First-principles data

Compound; Space group; Theory; Remark; Hole eff. mass (directional harmonic avg.) [m0]
CsKF2; P4/mmm; GGA-PBEsol; doubtful; 1.493